When Ga4Al2PSb3As2 (P1) is calculated with MS2 (remark: doubtful: it includes the strain energy of another functional's geometry), the excess enthalpy over a mechanical mixture of R3 Ga₄Al₂PAs₅ and R3 Ga₄Al₂PSb₅ is 17.15 meV per atom.
We ran HSE06 on Ti₃Pd₅ (P4/mmm, no. 123) and found that its mean density of states in a window of roughly ±0.4 eV centred on E_F is 0.466 states/eV per atom.
When a neutral missing Te atom (V(Te)) in a sheet of NbMo₂Se₄Te₂ (27 atoms per supercell) is calculated with PBEsol, the mean density of states in a window of roughly ±0.4 eV centred on E_F is 0.463 states/eV per atom.
We ran r2SCAN+SOC on a TiRuP(101̄0) slab (P6̄2m, no. 189) (5.4 Å thick) and found that its mean density of states in a window of roughly ±0.2 eV centred on E_F is 0.933 states/eV per atom.
We ran N12-SX on an ordered PbS₀.₇₅Se₀.₂₅(001) slab (P2₁/m, no. 11) (11.9 Å thick) and found that its electron affinity (EA) is 2.71 eV.
We ran HISS on Ag₇Cu (I4/mmm, no. 139) and found that its mean density of states in a window of roughly ±0.4 eV centred on E_F is 0.230 states/eV per atom.
When Ga3Al2N2P3 (I-4m2) is calculated with r2SCAN, the a-axis lattice constant is 3.588 Å, the unit-cell parameter c is 24.94 Å, the mass density is 3.973 g cm⁻³, the avg. NN distance r_NN is 2.134 Å and the minimum nearest-neighbour distance is 2.007 Å.
When a neutral missing Sn atom (V(Sn)) in SnGeSi₄N₈ (I4̄, no. 82) (56-atom supercell, referenced to the pure elements) is calculated with r2SCAN-L (remark: doubtful: it includes the strain energy of another functional's geometry), the ΔE_f is 6.79 eV.